Calculated properties

Formula & Symmetry & System & Theory & Remark & Result \\
\hline
bare Au(111) & - & ordered monolayer of the alcohol C8H18O (R-OH → RO* + ½ H2, R = octyl) & rev-vdW-DF2 & this kind of calculation missed its lab check; without the herringbone reconstruction & packing density with the lowest energy per molecule (out of 3.92, 4.58 and 5.49) 4.58 molecules/nm² \\
gas-phase reaction MoF₅ + HCOOH → Mo(HCOO)F₄ + HF & - & - & CCSD(T)//ωB97X-D3(BJ) & the same calculation in ωB97M-V missed its lab check on transition metals' reaction enthalpies & reaction enthalpy at 298 K -36.1 kJ/mol \\
In₂O₃ (amorphous) & - & O atom (bonded to 3 In at 2.06 to 2.16 Å), undefected host, quenched structure no. 5 & r2SCAN & such values missed their lab check; a learned potential made the glass & quadrupole coupling C_Q of ¹⁷O 4.72 MHz; field-gradient asymmetry η 0.39 \\
VN & Fm3̄m, #225 & pure shear stress on the (110) plane in the [11̄0] direction & PBEsol & the same calculation in r2SCAN missed its lab check; in r2SCAN the structure is unstable, or nearly so, even before it's strained; earlier instabilities weren't tested & ideal shear strength (first peak of the true stress) 30.9 GPa \\
amorphous phase of CaMgSi₂O₆ & - & reaction Si-O + NH3 → Si-NH2 + H-O of one molecule with one Si-O bond, averaged over 3 representative bonds & r2SCAN+rVV10 & this method missed its lab check on reaction energies; a learned potential made the glass; the search is unsure in glasses with a metal; at some sites it includes a lasting rearrangement of the glass & reaction energy (from the free gas and the empty glass, negative if favourable) 1.04 eV \\
amorphous SiO₂ slab bearing 4.1 OH per square nanometer of surface & - & band of the antisymmetric deformation of CH3 bonded to O (6 modes per cell) at the reacting site after the step O-H* + Si(nPr)(OMe)3 → O-Si(OMe)3* + C3H8, cell area 1.5 nm² & rev-vdW-DF2 & such values missed their lab check in r2SCAN+rVV10; one small patch, and a learned potential made the glass; the product may have lower forms & harmonic wavenumber (intensity-weighted mean) 1444 cm-1 \\
monoclinic ZrO₂(1̄11) hydroxylated to 4.5 bridged OH groups/nm² & - & O atom (bonded to C, and to Zr of the surface) of intact adsorbed W(CO)6, coverage = 0.75/nm2 & PBEsol ΔSCF on r2SCAN+rVV10 geometries & its lab check passed, but had no case like this & core-level O 1s binding energy (from the vacuum level of the adsorbate-free surface, calibrated to one measured line) 538.99 eV; core-level O 1s binding-energy shift (relative to the substrate's own line) 4.16 eV \\
loss of one H atom from adsorbed CH₃OH to the Mo(110) surface, leaving CH₂OH* and H*, at an oxygen precoverage of 10.7 atoms per nm² & - & surface cell area 1.12 nm² & optB88-vdW//rev-vdW-DF2 & not checked against measurements; the layer rearranges into a lower form than its reference; the layer has a lower arrangement that the search missed & reaction energy (each species adsorbed separately) 0.25 eV \\
wurtzite ZnO(101̄0) face after fluorination to 11.9 F atoms per nm² & - & F atom (in F6W; bonded to W, and to 2 Zn of the surface) of reacted WF6 (split into F5W (on O and Zn) and F (on Zn)), coverage = 0.75/nm2 & r2SCAN ΔSCF on r2SCAN+rVV10 geometries & its lab check passed, but had no case like this; the surface is metastable, as it has a lower form; other products may be lower & core-level F 1s binding energy (from the vacuum level of the adsorbate-free surface, calibrated to one measured line) 692.11 eV \\
wurtzite AlN & - & carbon replacing nitrogen paired with calcium replacing aluminum (CN–CaAl), charge +1, spin 1/2, about Cs symmetry, nucleus: N with 3 Al at 1.90 to 1.94 Å and 1 Ca at 2.23 Å, with the most spin & HSE06 & this charge is never the stable one & net p spin on the atom (in its PAW sphere) 0.486 electrons \\
amorphous In-Ga oxide (In:Ga = 3:1) & - & O atom (of a hydroxyl; neighbours Ga at 2.11 Å (which has 6 O), In at 2.27 Å (6 O), In at 2.57 Å (6 O); H at 0.974 Å; 0.97 Å from the defect) at interstitial H (charge +1; as a hydroxyl; nearest metals Ga at 2.4 Å, In at 2.6 Å, In at 2.7 Å, In at 2.8 Å and In at 3.1 Å) & r2SCAN & such values missed their lab check; a learned potential made the glass & quadrupole coupling C_Q of ¹⁷O -5.85 MHz; field-gradient asymmetry η 0.31 \\
N vacancy with added H near the SiO₂/GaN(11̄00) interface & - & 0.5 Å deep in GaN, measured from interface 1 & r2SCAN & one site in one model; the defect moves or rebonds away from this site; includes a wider rearrangement of the stack; the passivant doesn't stay bonded at the defect; its depth differs with its charge; not checked against measurements & binding energy (positive if bound) relative to a free H atom (Fermi level at the VBM of GaN) 2.40 eV \\
TiO₂ & P4₂/mnm, #136 & cleavage fracture on (101) planes, rutile structure, cleaved between atomic layers 0.97 Å apart, both surfaces O-terminated & r2SCAN+rVV10 on r2SCAN geometries & not checked against measurements; may depend on the slab's thickness & relaxed work of separation (both faces together, in the 1×1 cell) 2.97 J/m² \\
cubic SrTiO3 (Pm-3m) with Ce on 6.25% of the Sr sites (1.0×10²¹ cm⁻³) & - & periodic array of neutral dopants, at the undoped r2SCAN lattice, no spin-orbit coupling & r2SCAN & not checked against measurements; forms that distort the whole host were lower & mean energy of the second-lowest majority-spin Ce f level in the conduction band (above the valence band edge) 3.82 eV; bottom of the second-lowest majority-spin Ce f level in the conduction band (above the valence band edge) 3.70 eV; top of the second-lowest majority-spin Ce f level in the conduction band (above the valence band edge) 4.00 eV; filling of the second-lowest majority-spin Ce f level in the conduction band 0.0 %; share on Ce of the second-lowest majority-spin Ce f level in the conduction band 61 % \\
Ni₂Al₃ & P3̄m1, #164 & scandium diffusing by the vacancy mechanism, from substitutional Sc on the Ni sublattice plus an Ni vacancy, the most stable pair having Sc on an Al site & optB86b-vdW on r2SCAN geometries & not checked against measurements; may not be converged with the cell's size; the host rearranges differently round the pair and the lone vacancy & solute-vacancy binding energy (positive if they attract) 1.45 eV \\
Er-doped, O-deficient anatase TiO₂ (2 Er_Ti + 1 V_O in 8 f.u.) & - & most stable arrangement identified, P1 cell fully relaxed at 0 GPa, ideal anatase axis convention with a ≤ b & PBEsol & not checked against measurements; the anatase cell is probably only metastable & mean Born effective charge of Er along a 4.26 e; mean Born effective charge of Er along b 3.90 e; mean Born effective charge of Er along c 4.32 e; mean Born effective charge of Ti along a 5.09 e; mean Born effective charge of Ti along b 4.98 e; mean Born effective charge of Ti along c 5.05 e \\
gaseous CF2BrCF2Br & - & name: 1,2-dibromotetrafluoroethane & G0W0@ωB97X-D3(BJ)//ωB97X-D3(BJ) & - & binding energy of occupied level 1 (counted from the highest, with levels of like energy grouped) 11.5 eV; binding energy of occupied level 2 (counted from the highest, with levels of like energy grouped) 11.7 eV; binding energy of occupied level 3 (counted from the highest, with levels of like energy grouped) 11.8 eV; binding energy of occupied level 4 (counted from the highest, with levels of like energy grouped) 12.0 eV; binding energy of occupied level 5 (counted from the highest, with levels of like energy grouped) 13.0 eV; binding energy of occupied level 6 (counted from the highest, with levels of like energy grouped) 14.6 eV \\
amorphous multicomponent oxide with In, Ga and Zn cations in a mole ratio of 1:1:2 & - & O atom (bonded to 1 In and 2 Ga; 3.76 Å from the defect) at interstitial H (charge -1; as H on metal; nearest metals Zn at 1.7 Å, Ga at 1.7 Å, Zn at 2.6 Å, Ga at 3.2 Å and In at 3.3 Å) & r2SCAN & such values missed their lab check; a learned potential made the glass; usually not the lowest form at this charge; includes a lasting rearrangement of the glass & quadrupole coupling C_Q of ¹⁷O 5.41 MHz; field-gradient asymmetry η 0.49 \\
adsorbed SiCl₂I on Ni–Si-terminated NiSi(010) (lattice constants ordered b < a < c) & - & - & rev-vdW-DF2 & this method missed its lab check & formation energy (against HCl(g), SiH4(g), HI(g) and H2(g)) -3.62 eV \\
single interstitial Ir atom in a-GeSe & - & charge: 0, configurational average over supercells & r2SCAN+rVV10 on r2SCAN geometries & not checked against measurements; a learned potential made the glass; charge or spin leaves the guest in some cells; a saddle is unconfirmed; a lower path may be missing & barrier to migrate 10 Å from its lowest site 2.70 eV \\
baddeleyite-type HfO₂ & - & strontium replacing hafnium paired with the lithium interstitial (Sr_{Hf}–Liᵢ), spin magnetic moments of 0 and 1 μB in charge states +1 and 0, respectively & DD-r2SCAN & one charge is never the lowest (negative U); one vibration describes it poorly; from an extrapolated curve; such values missed their lab check & Huang Rhys factor (charge +1, from the geometry of charge 0) 43 \\
Mg monomer on Cu(110) & - & - & PBEsol & the same calculation in r2SCAN+rVV10 missed its lab check on metal adatoms & adsorption energy from the free atom (negative if bound) -2.200 eV \\
TaSi₂ & P6₂22, #180 & migration of the oxygen interstitial & RPBE on rescaled r2SCAN geometries & not checked against measurements; reaching this path from the most stable site may cost more; by separate channels that join only at a higher energy & migration barrier for diffusion within the (001) plane (without zero-point energy) 0.44 eV; migration barrier for diffusion within the (001) plane (with zero-point energy from r2SCAN) 0.43 eV \\
pristine RuAl(110) & - & ordered monolayer of the thiol C6H5F9S (R-SH → RS* + ½ H2, R = 1H,1H,2H,2H-perfluorohexyl), coverage 2.66 molecules nm⁻², 1 per surface cell & r2SCAN+rVV10 on rev-vdW-DF2 geometries & this kind of calculation missed its lab check; r2SCAN+rVV10's magnetism here may be an artefact; such changes were mostly too negative & change in work function on coating 0.08 eV \\
wurtzite AlN with Zr on 6.25% of the cation sites and compensating vacancies on 2.08% of the cation sites & - & (0001) film at -1% biaxial strain, one quasi-random Al44Zr3N48 cell, lowest unconstrained path found for polarization reversal in 48 formula units & HSE06 on r2SCAN+rVV10 geometries & - & theoretical band gap (at the transition state) 3.55 eV \\
hydroxylated rutile SnO2(110), with 4.7 terminal OH and 4.7 bridging OH per nm² & - & etch step *Sn + *OH + HBr(g) → *Sn-Br + H2O(g) (HBr turning OH into H2O), 1.29 nm² surface cell & HSE06-D3(BJ)//r2SCAN+rVV10 & not checked against measurements; a higher saddle may lie on the way; a lower path may exist; sensitive to the slab's thickness; the saddle covers only a later part of the step & transition-state energy (relative to the separated reactants) -0.11 eV \\
sublimation Al2(C9H14N2)2(Me)2(s) → Al2(C9H14N2)2(Me)2(g) (C9H14N2 has SMILES CC(C)(C)[N-]Cc1ccc[n-]1) & - & molecular solid, space group: P21/c, formula units per primitive cell: 4 & PBE0-D4//rev-vdW-DF2 & the same calculation in rev-vdW-DF2 missed its lab check on differences between like compounds & static sublimation energy (no vibrations) 127.5 kJ/mol; sublimation enthalpy at 298 K (estimated as the static energy minus 2RT) 122.5 kJ/mol; D4 dispersion part of the static sublimation energy 134.7 kJ/mol \\
aqueous cleavage of the Si-N bond of Si(OSi(OH)3)(OH)2-NHSiH3 (a cluster model of nitride with silica on it) by F⁻ with NH4⁺ & - & associative reaction path, 1 M etchant as a preformed complex, 3 added explicit waters & ωB97M-V/SMD//B3LYP-D4 & this method missed its lab check; in ωB97M-V/SMD it lies below a neighboring minimum, so is no barrier from that side & Gibbs energy of the third transition state relative to the separated reactants (H transfer, 25 °C) 21.1 kJ/mol; Gibbs energy of the fourth transition state relative to the separated reactants (Si-N breaks, 25 °C) 26.2 kJ/mol \\
Σ9(221)[11̄0] STGB in CsCl-type NiAl with Ru substituted for Al & - & segregant areal density 1.35 nm^-2 & r2SCAN + Landauer transport & this method missed its lab check on pure metals' clean boundaries; a lower structure may exist; may not be converged & specific resistance added to the clean boundary's 0.12 fΩ m²; specific resistance 1.24 fΩ m²; mean electron reflection probability 56.7 %; Landauer conductance per area 0.4590 ×10¹⁵ S/m² \\
InGaZnO₄ & P2/m, #10 & lithium replacing zinc paired with the fluorine interstitial (Li_{Zn}–Fᵢ), no cation disorder, net spin moment per supercell 1 μB in charge state -1 and 0 μB in charge state -2 & DD-r2SCAN & the pair isn't bound at some charges; such values missed their lab check & relaxation energy (charge -1, from the geometry of charge -2) 1.24 eV; Huang Rhys factor (charge -1, from the geometry of charge -2) 39; effective phonon energy (charge -1, along the -1/-2 configuration coordinate) 28 meV; relaxation energy (charge -2, from the geometry of charge -1) 1.61 eV; Huang Rhys factor (charge -2, from the geometry of charge -1) 47; effective phonon energy (charge -2, along the -1/-2 configuration coordinate) 31 meV \\
N2H4 adsorbed on Ru(0001) precovered with 1.9 (MeCp) per nm² & - & 1.59 nm² cell & r2SCAN+rVV10//rev-vdW-DF2 & the same calculation in rev-vdW-DF2 missed its lab check on clean surfaces; the clean surface's cell may differ in width & change in adsorption energy from the clean surface (positive if weaker) 0.67 eV \\
amorphous oxide of Ga and Zn in the atomic ratio 2:1 & - & H atom (neighbours Ga at 1.60 Å (which has 4 O), Zn at 1.82 Å (5 O); nearest O at 2.41 and 2.47 Å) at interstitial H (charge -1; as H on metal; nearest metals Ga at 1.6 Å, Zn at 1.8 Å, Ga at 2.9 Å, Ga at 3.2 Å and Zn at 3.2 Å) & r2SCAN & such values missed their lab check, which had only other elements; a learned potential made the glass; usually not the lowest form at this charge & quadrupole coupling C_Q of ²H 0.076 MHz; field-gradient asymmetry η 0.19 \\